First-principles data

According to r²SCAN, rhombohedral Ga4AlN4P [R3m] has an average DOS within approximately ±0.2 eV of the Fermi level of 0.063 states/eV per atom.
At the r2SCAN+D3(BJ) level, Hf2ZrSe3Te3 [P31m] shows an E_f of -1.28 eV per atom.